{"compound": "Au-Ag-In compound AuAgIn", "space_group": "I4mm, no. 107", "system": "(110)-oriented surface, film thickness 10.1 Å", "method": "MVS", "N(E) within ~0.2 eV of EF [states/eV per atom]": 0.285}
{"compound": "Ti-Co-Cu compound Ti3Co2Cu3", "space_group": "P-62m, no. 189", "system": "(10-10)-oriented surface, film thickness 16.8 Å", "method": "WC", "N(E) within ~0.2 eV of EF [states/eV per atom]": 0.785}
{"compound": "Cu3In", "space_group": "I4/mmm", "system": "(100) surface, 5.7 Å film", "method": "r²SCAN+SOC", "remark": "doubtful", "N(E) within ~0.2 eV of EF [states/eV per atom]": 0.410}
{"compound": "Co-Cu compound Co2Cu5", "space_group": "R-3m, no. 166", "method": "optPBE-vdW", "N(E) within ~0.2 eV of EF [states/eV per atom]": 0.491, "spin polarisation near the Fermi level [%]": -37.12, "maximum local spin moment [Bohr magnetons]": 1.585}
{"compound": "titanium cobalt germanide TiCoGe", "system": "thin (10-10)-oriented layer, ~10 Å thick, indexed on the ordered crystal's axes, outermost Co replaced by Mo", "method": "r2SCAN", "N(E) within ~0.2 eV of EF [states/eV per atom]": 0.709}
{"compound": "scandium copper phosphide ScCu4P2", "system": "thin (11-20)-oriented layer, ~8 Å thick, indexed on the ordered crystal's axes, outermost Cu replaced by Au", "method": "LDA", "N(E) within ~0.2 eV of EF [states/eV per atom]": 0.245}
{"compound": "D019 Ni3Sn", "method": "r²SCAN+rVV10", "N(E) within ~0.2 eV of EF [states/eV per atom]": 0.570}
{"compound": "Nb2Cu", "space_group": "I4/mcm", "system": "(101) surface, 9.5 Å film", "method": "r2SCAN", "N(E) within ~0.2 eV of EF [states/eV per atom]": 1.075}
{"compound": "PtNiAl2", "system": "(110) film, about 8 Å thick, with Ga for the outermost Al", "method": "PBEsol", "remark": "doubtful", "N(E) within ~0.2 eV of EF [states/eV per atom]": 0.496}
{"compound": "Zr4NbZn5", "space_group": "P4/mmm", "system": "(110) surface, 4.8 Å film", "method": "r2SCAN", "N(E) within ~0.2 eV of EF [states/eV per atom]": 1.092}
{"compound": "Ba-Zn-In compound Ba2ZnIn", "space_group": "Fm-3m, no. 225", "method": "PBEsol", "N(E) within ~0.2 eV of EF [states/eV per atom]": 0.711, "mean carrier speed at the Fermi energy [10⁵ m/s]": 5.066}
{"compound": "platinum palladium telluride PtPd3Te8", "space_group": "P-3m1, no. 164", "system": "(10-10)-oriented surface, film thickness 7.0 Å", "method": "PBEsol", "N(E) within ~0.2 eV of EF [states/eV per atom]": 0.223}